compound, symmetry, method, E_f [eV/atom], measured
theta-Al2O3, C2/m, r²SCAN, -3.29, "Al2O3 (α, R-3c): formation enthalpy -1675.7 kJ/mol, or -3.4735 eV/atom"